## La2MgPtO6 (R-3)
r²SCAN + SOC results
spin splitting of the valence band: 0.00 meV
α (VB spin splitting): 0.00 eV Å
energy separation of the spin-split conduction bands: 0.00 meV
linear spin-splitting coefficient of the conduction band: 0.00 eV Å

## CsRb₃Ag₂As₂ (Pm, #6)
r²SCAN + SOC results
spin splitting of the valence band: 3 meV
energy separation of the spin-split conduction bands: 0.00 meV
linear spin-splitting coefficient of the conduction band: 0.13 eV Å

## NaZnSiO₃(OH) (P2₁2₁2₁, #19)
r²SCAN + SOC results
spin splitting of the valence band: 0.00 meV
energy separation of the spin-split conduction bands: 0.00 meV

## Cs₂CaP₂O₆ (R3̄m, #166)
r²SCAN + SOC results
spin splitting of the valence band: 0.00 meV
α (VB spin splitting): 0.00 eV Å
energy separation of the spin-split conduction bands: 0.00 meV
linear spin-splitting coefficient of the conduction band: 0.00 eV Å

## C₄H₈N₂O₂S (P1̄, #2)
r²SCAN + SOC results
spin splitting of the valence band: 0.00 meV
α (VB spin splitting): 0.00 eV Å
energy separation of the spin-split conduction bands: 0.00 meV
linear spin-splitting coefficient of the conduction band: 0.00 eV Å

## C17H17ClO4 (P-1)
r²SCAN + SOC results
spin splitting of the valence band: 0.00 meV
α (VB spin splitting): 0.00 eV Å
energy separation of the spin-split conduction bands: 0.00 meV
linear spin-splitting coefficient of the conduction band: 0.00 eV Å

## Tl₂GeCl₂F₄ (C2/m, #12)
r²SCAN + SOC results
spin splitting of the valence band: 0.00 meV
α (VB spin splitting): 0.00 eV Å
energy separation of the spin-split conduction bands: 0.00 meV
linear spin-splitting coefficient of the conduction band: 0.00 eV Å

## K4V2O3(SO4)4 (P-1)
r²SCAN + SOC results
spin splitting of the valence band: 0.00 meV
α (VB spin splitting): 0.00 eV Å
energy separation of the spin-split conduction bands: 0.00 meV
linear spin-splitting coefficient of the conduction band: 0.00 eV Å

## Ba₅Zn₂(BO₃)₄F₂ (C2/c, #15)
r²SCAN + SOC results
spin splitting of the valence band: 0.00 meV
α (VB spin splitting): 0.00 eV Å
energy separation of the spin-split conduction bands: 0.00 meV
linear spin-splitting coefficient of the conduction band: 0.00 eV Å

## Rb₂Mg(TeO₃)₂ (R3̄m, #166)
r²SCAN + SOC results
spin splitting of the valence band: 0.00 meV
α (VB spin splitting): 0.00 eV Å
energy separation of the spin-split conduction bands: 0.00 meV
linear spin-splitting coefficient of the conduction band: 0.00 eV Å

## C4H4N6S4Zn (P212121)
r²SCAN + SOC results
spin splitting of the valence band: 0.00 meV
energy separation of the spin-split conduction bands: 2 meV

## copper(I) bromide (P6₃/mmc, #194)
r²SCAN + SOC results
spin splitting of the valence band: 0.00 meV
α (VB spin splitting): 0.00 eV Å
energy separation of the spin-split conduction bands: 0.00 meV
linear spin-splitting coefficient of the conduction band: 0.00 eV Å

## C12H12AgN3O3S (P-1)
r²SCAN + SOC results
spin splitting of the valence band: 0.00 meV
α (VB spin splitting): 0.00 eV Å
energy separation of the spin-split conduction bands: 0.00 meV
linear spin-splitting coefficient of the conduction band: 0.00 eV Å

## Sr3Al3TaSi2O14 (P321)
r²SCAN + SOC results
spin splitting of the valence band: 0.00 meV
energy separation of the spin-split conduction bands: 24 meV
linear spin-splitting coefficient of the conduction band: 0.19 eV Å

## Cs3AuI2 (Immm)
r²SCAN + SOC results
spin splitting of the valence band: 0.00 meV
α (VB spin splitting): 0.00 eV Å
energy separation of the spin-split conduction bands: 0.00 meV
linear spin-splitting coefficient of the conduction band: 0.00 eV Å

## GeBr₃Cl (Pmn2₁, #31)
r²SCAN + SOC results
spin splitting of the valence band: 1 meV
energy separation of the spin-split conduction bands: 0.00 meV

## NaPbLaBr₆ (P3̄1c, #163)
r²SCAN + SOC results
spin splitting of the valence band: 0.00 meV
α (VB spin splitting): 0.00 eV Å
energy separation of the spin-split conduction bands: 0.00 meV
linear spin-splitting coefficient of the conduction band: 0.00 eV Å

## Cs2ZnSiO4 (Cmc21)
r²SCAN + SOC results
spin splitting of the valence band: 3 meV
α (VB spin splitting): 0.06 eV Å
energy separation of the spin-split conduction bands: 0.00 meV

## Ag3Mo3O9(AsO4) (P-1)
r²SCAN + SOC results
spin splitting of the valence band: 0.00 meV
α (VB spin splitting): 0.00 eV Å
energy separation of the spin-split conduction bands: 0.00 meV
linear spin-splitting coefficient of the conduction band: 0.00 eV Å

## Ag₃Bi₃TiS₈ (R3̄m, #166)
r²SCAN + SOC results
spin splitting of the valence band: 0.00 meV
α (VB spin splitting): 0.00 eV Å
energy separation of the spin-split conduction bands: 0.00 meV
linear spin-splitting coefficient of the conduction band: 0.00 eV Å

## zinc orthotitanate (C2, #5)
r²SCAN + SOC results
spin splitting of the valence band: 0.00 meV
energy separation of the spin-split conduction bands: 0.00 meV

## Fr₄PtS (P4/mmm, #123)
r²SCAN + SOC results
spin splitting of the valence band: 0.00 meV
α (VB spin splitting): 0.00 eV Å
energy separation of the spin-split conduction bands: 0.00 meV
linear spin-splitting coefficient of the conduction band: 0.00 eV Å

## C₁₂H₆F₄ (P1̄, #2)
r²SCAN + SOC results
spin splitting of the valence band: 0.00 meV
α (VB spin splitting): 0.00 eV Å
energy separation of the spin-split conduction bands: 0.00 meV
linear spin-splitting coefficient of the conduction band: 0.00 eV Å

## SrAc₂H₄S₂ (I4/mmm, #139)
r²SCAN + SOC results
spin splitting of the valence band: 0.00 meV
α (VB spin splitting): 0.00 eV Å
energy separation of the spin-split conduction bands: 0.00 meV
linear spin-splitting coefficient of the conduction band: 0.00 eV Å